First-principles data

MnSeO3 in P2_1/c by r2SCAN+U → enthalpy of formation -1.45 eV/atom [observed: MnSeO3 (amorphous): formation enthalpy = -165.9 kcal/mol (298 K, solution calorimetry)]
intermetallic Ag3Au3Zn2 in Cmcm by r2SCAN meta-GGA → CIE L* 93, a* (CIELAB colour) -1, CIELAB b* 4, CIELAB chroma C* 4
rubidium palladium hydride (RbPdH2) in Cmcm by r2SCAN meta-GGA → atomic volume 20.3 Å3/atom
lanthanum ruthenium telluride (La6RuTe5) in C2/m, 99Ru Mössbauer spectrum by r2SCAN+rVV10 → Ru isomer shift relative to Ru metal 0.49 mm/s, electric quadrupole interaction parameter eQV_zz for ruthenium -0.05 mm/s, EFG Vzz (Ru) -0.66 ×10²¹ V/m², η of the EFG at Ru 0.50
intermetallic Y2ZrPd9 in P4/mmm by r2SCAN meta-GGA → real part of the dielectric constant at a wavelength of 633 nm 27, absorptive part ε2 of the complex permittivity for 633 nm light 27
calcium palladium antimonide (CaPdSb) in P-6m2 by r2SCAN meta-GGA → calculated energy gap including spin-orbit interaction 0.00 eV
copper manganese selenide (Cu3Mn3Se8) in R-3m by r2SCAN meta-GGA → worst-axis resistivity scaling figure of merit ρ0 × λ 23.6 ×10⁻¹⁶ Ω m², transport spin polarization 51 %
PdIrF6 in P-31c by r2SCAN meta-GGA → Bader partial charge averaged over Pd sites 1.36 e, Bader partial charge averaged over Ir sites 2.20 e, Bader partial charge averaged over F sites -0.59 e
yttrium iridium phosphide (Y3Ir4P4) in Immm by r2SCAN meta-GGA → average interband dielectric loss factor ε″ over the 800–2500 nm band 21
ZrNbAl in I4/mmm by r2SCAN meta-GGA → EFG Vzz (Zr) -3.62 ×10²¹ V/m², η of the EFG at Zr 0.00, Zr quadrupolar coupling constant CQ (absolute value) 15.4 MHz, highest zero-field quadrupole resonance frequency of the Zr nuclei 4.62 MHz, EFG Vzz (Nb) 9.86 ×10²¹ V/m², η of the EFG at Nb 0.99
rubidium yttrium bismuth sulfide (Rb2YBiS4) in P2/m by r2SCAN+rVV10 → elastic modulus c46 12.9 GPa
silver palladium fluoride (Ag6PdF8) in P-31m by r2SCAN shifted to the HSE06 gap → n⊥c (λ = 589 nm) 1.96, refractive index nc at 589 nm 1.97
PbFCl-type EuBrF in P4/nmm by r2SCAN meta-GGA → Eu atomic magnetic moment μ(Eu) 6.78 μB
rubidium bismuth fluoride (RbBiF6) in R-3 by r2SCAN meta-GGA → EFG Vzz (Rb) 3.25 ×10²¹ V/m², η of the EFG at Rb 0.00, Rb quadrupolar coupling constant CQ (absolute value) 10.5 MHz, highest zero-field quadrupole resonance frequency of the Rb nuclei 5.25 MHz, EFG Vzz (Bi) -7.19 ×10²¹ V/m², η of the EFG at Bi 0.00
sodium terbium dysprosium oxide (Na3TbDy2O6) in C2/m by r2SCAN meta-GGA → first-neighbor distance r(Dy–O) 2.29 angstrom, first-neighbor distance r(Tb–O) 2.30 angstrom, first-neighbor distance r(Na–O) 2.51 angstrom
aluminum titanium nitride (AlTiN2) in P4/mmm by r2SCAN meta-GGA → interband imaginary permittivity ε″ at 3 eV 1.8, interband imaginary permittivity ε″ at 5 eV 6.0